Q: What does GGA-PBEsol give for HfO2:Sr (Pca2₁, 3.12% cation-site substitution, 1.56% of O sites vacant for charge balance) (in-plane lattice fixed to the polar phase's (111) plane at -1% biaxial strain, most stable orientation of this phase, one Hf31SrO63 special quasirandom structure) (remark: not checked against measurements)?
A: The computed E_gap (counting any defect levels) is 3.68 eV.

Q: What does GGA-PBEsol give for zinc blende GaN with Li on 4.17% of the cation sites and Zr on 8.33% of the cation sites (stress-free, one quasi-random Ga42Zr4Li2N48 cell) (remark: the same calculation in HSE06 missed its lab check)?
A: The computed E_gap (counting any defect levels) is 1.24 eV.

Q: What does HSE06 on r2SCAN+rVV10 geometries give for zinc blende GaN with Mg on 12.5% of the cation sites and compensating vacancies on 4.17% of the N sites (stress-free, one quasi-random Ga42Mg6N46 cell) (remark: this method missed its lab check)?
A: The computed E_gap (counting any defect levels) is 1.72 eV.

Q: What does GGA-PBEsol give for LaScO3 perovskite (Pnma phase, (001) film biaxially strained by 0%) (remark: not checked against measurements)?
A: The computed E_gap is 3.93 eV.

Task: estimate the r2SCAN+rVV10 result for (Y, Ce)-codoped Hf0.5Zr0.5O2 in the antipolar Pbca structure (6.25% and 3.12% cation substitution, respectively, with compensating vacancies at 1.56% of O sites) (stress-free, Zr15Hf14Y2CeO63 SQS supercell, one configuration) (remark: not checked against measurements).
Answer: computed E_gap (counting any defect levels) 2.09 eV

Q: What does r2SCAN meta-GGA give for cerium-doped tetragonal-phase HfO2 (P42/nmc), doping level 9.38% of cation sites (stress-free, Hf29Ce3O64 SQS supercell, one configuration) (remark: not checked against measurements)?
A: The computed E_gap (counting any defect levels) is 2.56 eV.

Q: What does HSE06 hybrid DFT give for wurtzite GaN with Nd on 16.7% of the cation sites (stress-free, one quasi-random Ga40Nd8N48 cell) (remark: this method missed its lab check; 4f levels left out)?
A: The computed E_gap (counting any defect levels) is 2.80 eV.

Task: estimate the r2SCAN+rVV10 result for tetragonal (P42/nmc) ZrO2 with Ba on 3.12% of the cation sites and compensating vacancies on 1.56% of the O sites (clamped to the polar phase's (001) plane at -3% biaxial strain, in its own lowest orientation, one quasi-random Zr31BaO63 cell) (remark: not checked against measurements).
Answer: computed E_gap (counting any defect levels) 4.43 eV

Task: estimate the HSE06 on r2SCAN+rVV10 geometries result for polar orthorhombic (Pca21) HfO2 with Be on 3.12% of the cation sites and compensating vacancies on 1.56% of the O sites (stress-free, one quasi-random Hf31BeO63 cell, uniform polarization reversal with oxygen crossing the cation planes, through Pbcm).
Answer: computed E_gap (at the transition state) 4.89 eV

Task: estimate the r2SCAN meta-GGA result for Hf0.5Zr0.5O2 in the polar orthorhombic Pca2_1 structure with La replacing 6.25% and Ge replacing 3.12% of the cations, charge-balanced by vacancies on 1.56% of the O sites (stress-free, Zr15Hf14La2GeO63 SQS supercell, one configuration) (remark: not checked against measurements).
Answer: computed E_gap (counting any defect levels) 3.79 eV

Task: estimate the HSE06 on r2SCAN+rVV10 geometries result for wurtzite GaN with Y on 8.33% of the cation sites ((0001) film at -2% biaxial strain, one quasi-random Ga44Y4N48 cell, lowest unconstrained path found for polarization reversal in 48 formula units).
Answer: computed E_gap (at the transition state) 3.15 eV

Task: estimate the r2SCAN meta-GGA result for Sr-substituted m-phase ZrO2 (P21/c) with a Sr cation fraction of 9.38% and a compensating O-vacancy fraction of 4.69% (stress-free, Zr29Sr3O61 SQS supercell, one configuration) (remark: not checked against measurements).
Answer: computed E_gap (counting any defect levels) 4.02 eV

Task: estimate the DD-PBE0 on r2SCAN+rVV10 geometries result for SrTiO3 perovskite (pseudomorphic (001) layer on LaNiO3, I4cm symmetry) (remark: not checked against measurements).
Answer: computed E_gap 3.71 eV

Q: What does HSE06 on r2SCAN+rVV10 geometries give for polar orthorhombic (Pca2_1) ZrO2, Al on 6.25% of cation sites, compensating O vacancies on 1.56% of O sites, uncompensated O vacancies on 1.56% of O sites (zero external stress, one special quasi-random Zr30Al2O62 cell, domain-wall-free switching with interchange of the spacer and polar layers)?
A: The computed E_gap (at the transition state) is 1.82 eV.

Q: What does HSE06 on r2SCAN+rVV10 geometries give for (Ca, Ti)-codoped w-GaN with Ca on 16.7% and Ti on 16.7% of cation sites (film orientation (0001), 0% biaxial strain, Ga32Ca8Ti8N48 simulation cell, one quasi-random structure) (remark: this method missed its lab check)?
A: The computed E_gap (counting any defect levels) is 2.61 eV.

Task: estimate the HSE06 hybrid DFT result for wurtzite-type GaN with dysprosium substituted on 25% of the cation sites (stress-free, Ga36Dy12N48 SQS supercell, one configuration) (remark: this method missed its lab check; 4f levels left out).
Answer: computed E_gap (counting any defect levels) 3.00 eV

Q: What does GGA-PBEsol give for Sc-substituted m-phase ZrO2 (P21/c) with a Sc cation fraction of 6.25% and a compensating O-vacancy fraction of 1.56% (stress-free, Zr30Sc2O63 SQS supercell, one configuration) (remark: not checked against measurements)?
A: The computed E_gap (counting any defect levels) is 3.43 eV.

Task: estimate the DFT-LDA result for polar Pca2₁ HfO2 with cation-site fractions of 12.5% Sc and 12.5% Ta (stress-free, Hf24Sc4Ta4O64 SQS supercell, one configuration) (remark: not checked against measurements).
Answer: computed E_gap (counting any defect levels) 3.59 eV

Q: What does HSE06 on r2SCAN+rVV10 geometries give for polar Pca21 ZrO2 containing 6.25 Y atoms per 100 cation sites and 1.56 compensating vacancies per 100 O sites (dopants successively filling adjacent cation sheets normal to [001]) (uniform P → −P switching, polar ↔ spacer layer conversion, unstressed Zr30Y2O63 cell)?
A: The computed E_gap (at the transition state) is 5.28 eV.

Q: What does HSE06 hybrid DFT give for tetragonal (P42/nmc) ZrO2 with Sn on 6.25% of the cation sites and uncompensated vacancies on 1.56% of the O sites (stress-free, one quasi-random Zr30Sn2O63 cell) (remark: not checked against measurements; the tetragonal cell is distorted, and is tetragonal only on average)?
A: The computed E_gap (counting any defect levels) is 3.82 eV.

Q: What does HSE06 hybrid DFT give for Ni-substituted m-phase HfO2 (P21/c) with a Ni cation fraction of 3.12% and a compensating O-vacancy fraction of 1.56% (stress-free, Hf31NiO63 SQS supercell, one configuration) (remark: not checked against measurements)?
A: The computed E_gap (counting any defect levels) is 4.70 eV.

Q: What does HSE06 on r2SCAN+rVV10 geometries give for polar orthorhombic (Pca21) ZrO2 with Al on 12.5% of the cation sites and F on 6.25% of the anion sites (stress-free, one quasi-random Zr28Al4O60F4 cell, uniform polarization reversal through the tetragonal structure) (remark: the polar phase is strongly distorted; a more distorted form of the stress-free polar phase is lower)?
A: The computed E_gap (at the transition state) is 5.69 eV.

Q: What does GGA-PBEsol give for HfO2:Y (Pca2₁, 6.25% cation-site substitution, 1.56% of O sites vacant for charge balance) (film orientation (001), -2% biaxial strain, Hf30Y2O63 simulation cell, one quasi-random structure) (remark: not checked against measurements)?
A: The computed E_gap (counting any defect levels) is 3.40 eV.

Task: estimate the DFT-LDA result for polar Pca2₁ HfO2 with cation-site fractions of 9.38% Sc and 9.38% P (stress-free, Hf26Sc3P3O64 SQS supercell, one configuration) (remark: not checked against measurements).
Answer: computed E_gap (counting any defect levels) 3.88 eV